AuPd4In (space group P3m1, No. 156), lattice fixed to that of AuAg4In by PBEsol → ħω_p (directional average) 4.366 eV, intraband plasma frequency ωp (E ∥ ab) 4.527 eV, Drude plasma energy ħω_p along the c axis 4.026 eV, direction-averaged resistivity scaling figure of merit (ρ0λ) 11.43 10⁻¹⁶ Ω m², product of resistivity and electron mean free path in the ab plane 9.602 10⁻¹⁶ Ω m², c-axis resistivity–mean free path product 18.43 10⁻¹⁶ Ω m²
Au2Pd2In (space group C2/m, No. 12), lattice fixed to that of Au2Cu2In by PBEsol (remark: doubtful) → ħω_p (directional average) 7.616 eV
SrAl5 (space group F-43m, No. 216), lattice fixed to that of SrMg5 by r²SCAN → ħω_p (directional average) 6.518 eV, direction-averaged resistivity scaling figure of merit (ρ0λ) 9.704 10⁻¹⁶ Ω m²
Zn3Cd (space group R-3m, No. 166) by PBEsol → ħω_p (directional average) 10.39 eV, intraband plasma frequency ωp (E ∥ ab) 11.10 eV, Drude plasma energy ħω_p along the c axis 8.805 eV, direction-averaged resistivity scaling figure of merit (ρ0λ) 6.960 10⁻¹⁶ Ω m², product of resistivity and electron mean free path in the ab plane 6.122 10⁻¹⁶ Ω m², c-axis resistivity–mean free path product 9.583 10⁻¹⁶ Ω m²
La2Al2Te (space group R-3m, No. 166) by PBEsol (remark: doubtful: the k-mesh, or the interpolation on it, may be too coarse) → ħω_p (directional average) 2.432 eV, intraband plasma frequency ωp (E ∥ ab) 2.477 eV, Drude plasma energy ħω_p along the c axis 2.340 eV, direction-averaged resistivity scaling figure of merit (ρ0λ) 34.07 10⁻¹⁶ Ω m², product of resistivity and electron mean free path in the ab plane 32.13 10⁻¹⁶ Ω m², c-axis resistivity–mean free path product 38.76 10⁻¹⁶ Ω m²
SrGa3Si (space group I4mm) by r²SCAN → ħω_p (directional average) 5.171 eV, intraband plasma frequency ωp (E ∥ ab) 6.105 eV, Drude plasma energy ħω_p along the c axis 2.379 eV, direction-averaged resistivity scaling figure of merit (ρ0λ) 20.64 10⁻¹⁶ Ω m², product of resistivity and electron mean free path in the ab plane 15.33 10⁻¹⁶ Ω m², c-axis resistivity–mean free path product 67.20 10⁻¹⁶ Ω m²
Ba2Cu (space group Amm2, No. 38) by LDA (remark: doubtful: it relaxed to a cell whose proportions differ from the given one's by over 8%) → ħω_p (directional average) 2.892 eV, direction-averaged resistivity scaling figure of merit (ρ0λ) 20.56 10⁻¹⁶ Ω m²
TaRh2Ga (space group I4/mmm, No. 139), lattice fixed to that of HfRh2Ga by r²SCAN (remark: doubtful) → ħω_p (directional average) 3.323 eV, intraband plasma frequency ωp (E ∥ ab) 2.477 eV, product of resistivity and electron mean free path in the ab plane 23.75 10⁻¹⁶ Ω m²